r2SCAN+rVV10 gives Yb2EuSbBr3 (space group P4/mmm) a modulus of the antimony nuclear quadrupole coupling e²Qq/h of 53.7 MHz and a Sb NQR frequency ν_NQR (highest line) of 16.1 MHz.